Calculated properties

## BaAuIn6 [P4/mmm]
r²SCAN results
mean atoms-in-molecules (AIM) charge on Ba: 1.25 e
mean atoms-in-molecules (AIM) charge on Au: -1.05 e
mean atoms-in-molecules (AIM) charge on In: -0.03 e

## EuPdPtAl2 [P4/nmm]
r²SCAN results
mean atoms-in-molecules (AIM) charge on Eu: 1.40 e
mean atoms-in-molecules (AIM) charge on Pd: -1.67 e
mean atoms-in-molecules (AIM) charge on Pt: -3.16 e
mean atoms-in-molecules (AIM) charge on Al: 1.71 e

## LaPtO3 [C2/m]
r²SCAN results
mean atoms-in-molecules (AIM) charge on La: 2.14 e
mean atoms-in-molecules (AIM) charge on Pt: 1.19 e
mean atoms-in-molecules (AIM) charge on O: -1.11 e

## Ca2Zn4InGe3 [P-4m2]
r²SCAN results
mean atoms-in-molecules (AIM) charge on Ca: 1.42 e
mean atoms-in-molecules (AIM) charge on Zn: -0.01 e
mean atoms-in-molecules (AIM) charge on In: -0.10 e
mean atoms-in-molecules (AIM) charge on Ge: -0.90 e

## BaPdSi2 [Pmmn]
r²SCAN results
mean atoms-in-molecules (AIM) charge on Ba: 1.21 e
mean atoms-in-molecules (AIM) charge on Pd: -1.05 e
mean atoms-in-molecules (AIM) charge on Si: -0.08 e

## RhAs2O6 [C2/m]
r²SCAN results
mean atoms-in-molecules (AIM) charge on Rh: 1.24 e
mean atoms-in-molecules (AIM) charge on As: 2.85 e
mean atoms-in-molecules (AIM) charge on O: -1.16 e

## La2Co [R-3m]
r²SCAN results
mean atoms-in-molecules (AIM) charge on La: 0.77 e
mean atoms-in-molecules (AIM) charge on Co: -1.53 e

## IrPtBi6 [C2/m]
r2SCAN+rVV10 results
mean atoms-in-molecules (AIM) charge on Ir: -0.82 e
mean atoms-in-molecules (AIM) charge on Pt: -0.84 e
mean atoms-in-molecules (AIM) charge on Bi: 0.28 e

## LaYMg17 [R3m]
r²SCAN results
mean atoms-in-molecules (AIM) charge on La: 1.12 e
mean atoms-in-molecules (AIM) charge on Y: 1.32 e

## Ag3CoF6 [P21/c]
r2SCAN+U results
mean atoms-in-molecules (AIM) charge on Ag: 0.81 e
mean atoms-in-molecules (AIM) charge on Co: 1.95 e
mean atoms-in-molecules (AIM) charge on F: -0.73 e

## MgRhIrGa [F-43m]
r²SCAN results
mean atoms-in-molecules (AIM) charge on Mg: 1.62 e
mean atoms-in-molecules (AIM) charge on Rh: -0.83 e
mean atoms-in-molecules (AIM) charge on Ir: -1.42 e
mean atoms-in-molecules (AIM) charge on Ga: 0.63 e

## cubic double perovskite Rb2NaBiF6
r²SCAN results
mean atoms-in-molecules (AIM) charge on Rb: 0.91 e
mean atoms-in-molecules (AIM) charge on Na: 0.90 e
mean atoms-in-molecules (AIM) charge on Bi: 2.19 e
mean atoms-in-molecules (AIM) charge on F: -0.82 e

## cubic CsVF3
r2SCAN+U results
mean atoms-in-molecules (AIM) charge on Cs: 0.90 e
mean atoms-in-molecules (AIM) charge on V: 1.63 e
mean atoms-in-molecules (AIM) charge on F: -0.84 e

## Ca2RhNbO6 [P21/c]
r²SCAN results
mean atoms-in-molecules (AIM) charge on Ca: 1.61 e
mean atoms-in-molecules (AIM) charge on Rh: 1.42 e
mean atoms-in-molecules (AIM) charge on Nb: 2.80 e
mean atoms-in-molecules (AIM) charge on O: -1.24 e

## HfCo6Ga5 [Cmmm]
r²SCAN results
mean atoms-in-molecules (AIM) charge on Hf: 1.46 e
mean atoms-in-molecules (AIM) charge on Co: -0.42 e
mean atoms-in-molecules (AIM) charge on Ga: 0.22 e

## Ca2Rh4CuAs3 [P-4m2]
r²SCAN results
mean atoms-in-molecules (AIM) charge on Ca: 1.43 e
mean atoms-in-molecules (AIM) charge on Rh: -0.52 e
mean atoms-in-molecules (AIM) charge on Cu: 0.06 e
mean atoms-in-molecules (AIM) charge on As: -0.28 e

## CuSe4S2Br2 [P-1]
r2SCAN+rVV10 results
mean atoms-in-molecules (AIM) charge on Cu: 0.71 e
mean atoms-in-molecules (AIM) charge on Se: 0.17 e
mean atoms-in-molecules (AIM) charge on S: -0.20 e
mean atoms-in-molecules (AIM) charge on Br: -0.50 e

## La2Ni4AlSi [P-3m1]
r²SCAN results
mean atoms-in-molecules (AIM) charge on La: 1.43 e
mean atoms-in-molecules (AIM) charge on Ni: -1.01 e
mean atoms-in-molecules (AIM) charge on Al: 1.48 e
mean atoms-in-molecules (AIM) charge on Si: -0.30 e

## Na2Er2B2TeO10 [P21/c]
r²SCAN results
mean atoms-in-molecules (AIM) charge on Na: 0.89 e
mean atoms-in-molecules (AIM) charge on Er: 2.26 e
mean atoms-in-molecules (AIM) charge on B: 2.41 e
mean atoms-in-molecules (AIM) charge on Te: 3.43 e
mean atoms-in-molecules (AIM) charge on O: -1.46 e

## CaY2AgAu2Al3 [Amm2]
r²SCAN results
mean atoms-in-molecules (AIM) charge on Ca: 1.37 e
mean atoms-in-molecules (AIM) charge on Y: 1.69 e
mean atoms-in-molecules (AIM) charge on Ag: -2.26 e
mean atoms-in-molecules (AIM) charge on Au: -2.20 e
mean atoms-in-molecules (AIM) charge on Al: 0.63 e

## PtAg2Zn5 [I4/mmm]
r²SCAN results
mean atoms-in-molecules (AIM) charge on Pt: -1.12 e
mean atoms-in-molecules (AIM) charge on Ag: -0.23 e
mean atoms-in-molecules (AIM) charge on Zn: 0.32 e

## Ba3Al2Ge2 [Immm]
r²SCAN results
mean atoms-in-molecules (AIM) charge on Ba: 1.16 e
mean atoms-in-molecules (AIM) charge on Al: 0.35 e
mean atoms-in-molecules (AIM) charge on Ge: -2.09 e

## TaMo3 [Imma]
r²SCAN results
mean atoms-in-molecules (AIM) charge on Ta: 0.61 e
mean atoms-in-molecules (AIM) charge on Mo: -0.20 e

## YNiP2 [P4/nmm]
r²SCAN results
mean atoms-in-molecules (AIM) charge on Y: 1.75 e
mean atoms-in-molecules (AIM) charge on Ni: 0.03 e
mean atoms-in-molecules (AIM) charge on P: -0.89 e

## Y2GeS [I41/amd]
r²SCAN results
mean atoms-in-molecules (AIM) charge on Y: 1.77 e
mean atoms-in-molecules (AIM) charge on Ge: -2.00 e
mean atoms-in-molecules (AIM) charge on S: -1.55 e

## Li3Nb7O19 [P63/m]
r²SCAN results
mean atoms-in-molecules (AIM) charge on Li: 0.91 e
mean atoms-in-molecules (AIM) charge on Nb: 2.93 e
mean atoms-in-molecules (AIM) charge on O: -1.22 e

## CaMn4Si5O15 [P-1]
r2SCAN+U results
mean atoms-in-molecules (AIM) charge on Ca: 1.64 e
mean atoms-in-molecules (AIM) charge on Mn: 1.57 e
mean atoms-in-molecules (AIM) charge on Si: 3.32 e
mean atoms-in-molecules (AIM) charge on O: -1.64 e

## Ta3Ru4Ga [P4/mmm]
r²SCAN results
mean atoms-in-molecules (AIM) charge on Ta: 1.26 e
mean atoms-in-molecules (AIM) charge on Ru: -1.03 e
mean atoms-in-molecules (AIM) charge on Ga: 0.36 e

## Pd2Pt5Bi [Pbam]
r²SCAN results
mean atoms-in-molecules (AIM) charge on Pd: 0.05 e
mean atoms-in-molecules (AIM) charge on Pt: -0.21 e
mean atoms-in-molecules (AIM) charge on Bi: 0.96 e

## WNi2Rh [I-4m2]
r²SCAN results
mean atoms-in-molecules (AIM) charge on W: 0.94 e
mean atoms-in-molecules (AIM) charge on Ni: -0.17 e
mean atoms-in-molecules (AIM) charge on Rh: -0.60 e

## TiVGa2 [P4/mmm]
r²SCAN results
mean atoms-in-molecules (AIM) charge on Ti: 0.91 e
mean atoms-in-molecules (AIM) charge on V: 0.67 e
mean atoms-in-molecules (AIM) charge on Ga: -0.79 e

## Ba2Ca2Sb2O [I4/mmm]
r2SCAN+rVV10 results
mean atoms-in-molecules (AIM) charge on Ba: 1.30 e
mean atoms-in-molecules (AIM) charge on Ca: 1.43 e
mean atoms-in-molecules (AIM) charge on Sb: -1.96 e
mean atoms-in-molecules (AIM) charge on O: -1.54 e